SnCdAs₂ (Amm2, no. 38) by HSE06 (remark: doubtful: it includes the strain energy of another functional's geometry) => formation energy -0.13 eV atom⁻¹ [experiment: SnCdAs2 (I-42d): formation enthalpy = -60.7 kJ/mol]